Calculated properties

Q: What does PBE give for hexagonal AgAl₃ (#194)?
A: The volume per atom is 18.5 Å3/atom.